Simulation summary

We ran r²SCAN on the Pt-Ga compound Pt11Ga5 (space group P2/m, #10) and found that its mean Bader atomic volume of platinum is 17.0 Å^3 and its mean Bader atomic volume of gallium is 10.3 Å^3. When the Pd-Ag-Au compound Pd4Ag2Au5 (space group P-1, #2) is calculated with r²SCAN, the mean Bader atomic volume of palladium is 15.6 Å^3, the mean Bader atomic volume of silver is 15.1 Å^3 and the mean Bader atomic volume of gold is 17.7 Å^3. We ran r²SCAN on the lutetium cobalt silicide Lu2Co3Si5 (space group C2/c, #15) and found that its mean Bader atomic volume of lutetium is 13.3 Å^3, its mean Bader atomic volume of cobalt is 13.8 Å^3 and its mean Bader atomic volume of silicon is 14.5 Å^3. We ran r2SCAN+rVV10 on the barium silver tin telluride BaAgSnTe3 (space group P2_1/m, #11) and found that its mean Bader atomic volume of silver is 20.9 Å^3, its mean Bader atomic volume of barium is 28.6 Å^3, its mean Bader atomic volume of tin is 22.9 Å^3 and its mean Bader atomic volume of tellurium is 41.3 Å^3. We ran r²SCAN on the vanadium molybdenum phosphide VMoP2 (space group Imm2, #44) and found that its mean Bader atomic volume of vanadium is 9.5 Å^3, its mean Bader atomic volume of molybdenum is 13.8 Å^3 and its mean Bader atomic volume of phosphorus is 16.0 Å^3. We ran r²SCAN on the Hf-Ni-Cu compound HfNiCu (space group Cmcm, #63) and found that its mean Bader atomic volume of hafnium is 13.8 Å^3, its mean Bader atomic volume of nickel is 15.7 Å^3 and its mean Bader atomic volume of copper is 13.6 Å^3. We ran r2SCAN+rVV10 on C10H8Cl2N2OSV (space group P-1, #2) and found that its mean Bader atomic volume of nitrogen is 12.2 Å^3, its mean Bader atomic volume of hydrogen is 6.0 Å^3, its mean Bader atomic volume of vanadium is 8.5 Å^3, its mean Bader atomic volume of carbon is 10.5 Å^3, its mean Bader atomic volume of oxygen is 19.9 Å^3 and its mean Bader atomic volume of sulfur is 25.5 Å^3. When AgAlSeS (space group Cc) is calculated with r²SCAN, the mean Bader atomic volume of silver is 22.4 Å^3, the mean Bader atomic volume of aluminum is 5.7 Å^3, the mean Bader atomic volume of selenium is 33.7 Å^3 and the mean Bader atomic volume of sulfur is 29.5 Å^3.